According to CHGNet 0.3.0 (machine-learned potential), HfTi₂VO₈ (#65) (remark: without LO-TO splitting) has a highest phonon wavenumber at q = 0 (without LO–TO splitting) of 792 cm^-1.
According to DFT (PBEsol), Pb2TiSnO6 (Fm-3m) (+1% uniaxial strain along [110]) has a calculated density of 8.780 g/cm^3, a mean NN distance of 2.120 Å, a shortest O–neighbor distance in the first coordination shell of 1.945 Å, a distance from oxygen to the furthest atom in its first coordination sphere of 2.053 Å and an average strain perpendicular to the loading direction of -0.333 %.